First-principles data

Task: estimate the HSE06 result for Lu2Mg [P63/mmc].
Answer: frequency of the lowest Γ-point optical mode (negative values denote imaginary frequencies) 19.63 cm^-1

Task: estimate the PBEsol result for PbAg₂GeCl₆ [R3].
Answer: frequency of the lowest Γ-point optical mode (negative values denote imaginary frequencies) 29.51 cm^-1, average high-frequency dielectric constant 4.775, zero-frequency electronic refractive index (directional average) 2.185 and linear birefringence (e-ray index minus o-ray index) -0.045

Q: What does r²SCAN give for Cd₂Li₂Na₂Se₃S [C2]?
A: The frequency of the lowest Γ-point optical mode (negative values denote imaginary frequencies) is -49.82 cm^-1, the average high-frequency dielectric constant is 4.909 and the zero-frequency electronic refractive index (directional average) is 2.216.

Task: estimate the PET-OMAD-S (machine-learned potential) result for AgYSr₂Se₄ [P2/m].
Answer: frequency of the lowest Γ-point optical mode (negative values denote imaginary frequencies) 11.24 cm^-1